DFT results

With r2SCAN+rVV10, we obtain for Mg5P2Te2 (R-3m) a crystallographic density D_x of 3.64 g/cm3, an energy relative to competing phases of 32 meV/atom and a cohesive energy of 3.23 eV per atom.
Calculations on InGa2Ge3 (R3m) with r2SCAN yield a formation energy of 0.07 eV per atom.
With r2SCAN, we obtain for Ti11CrGa6 (P-31m) a cell volume per atom of 15.8 Å³/atom.
Calculations on a (211) slab of Hf2IrCu (Fm-3m) with r2SCAN yield a surface energy σ of 1.98 J m-2.
Calculations on Pb2MnO4 (P-421c) with r2SCAN+U yield a maximum local moment m_max of 2.61 Bohr magnetons, a magnetic polarization J of 0.00 T and a magnetic energy difference ΔE = E_other − E_FM (lowest-energy other order) of -1 meV per magnetic atom.
With r2SCAN, we obtain for CuGa2RhS5 (P1) a cell volume per atom of 19.4 Å³/atom.
Calculations on LiVO2 (Fd-3m) with r2SCAN yield a crystallographic density D_x of 4.29 g/cm3 and a cohesive energy of 5.53 eV per atom. When it is measured, the density is 4.23 g/cm³ (high-pressure form, cubic, single crystal).
With r2SCAN+rVV10, we obtain for Th2COTe (Cccm) a crystallographic density D_x of 9.27 g/cm3, an energy relative to competing phases of 10 meV/atom and a cohesive energy of 7.19 eV per atom.
Calculations on Ti2OsO6 (P21/c) with r2SCAN+U yield a bulk modulus K of 245 GPa.
With r2SCAN+rVV10, we obtain for Th4AuAs3 (I4/mmm) a magnetic moment of 0.00 μ_B/atom.
With r2SCAN, we obtain for SrMg2O3 (C2/m) a formation energy of -2.68 eV per atom.
Calculations on Sc2In2N3 (P-3m1) (non-spin-polarized) with r2SCAN yield a formation energy of -1.18 eV per atom.